| Crystal | System | Method | Remark | A(¹¹⁵In) principal value (smallest in magnitude) [MHz] | A(¹¹⁵In) principal value (second largest in magnitude) [MHz] | A(¹¹⁵In) principal value (largest in magnitude) [MHz] |
|---|---|---|---|---|---|---|
| bixbyite In₂O₃ | substitutional selenium impurity at the oxygen site (SeO), charge +1, spin 1/2, about C1 symmetry, nucleus: In with 6 O at 2.16 to 2.22 Å, 3.44 Å from the atom with the most spin | DFT-HSE06 | this charge is never the stable one; the isotropic part lacks core polarization | -53.3 | -54.2 | -57.4 |